| Compound | Symmetry | System | Method | Computed band-gap energy [eV] |
|---|---|---|---|---|
| Ga2AlAs3 | P3m1, trigonal | - | WC | 0.66 |
| InAuSb2 | P3m1, trigonal | - | SCAN | 0.00 |
| Pb2CoHgO4 | P4/mmm, tetragonal | - | PBEsol | 0.00 |
| KNbO3 | Pm-3m | +0.75% biaxial strain in the (001) plane | GW (G₀W₀@PBEsol) | 2.53 |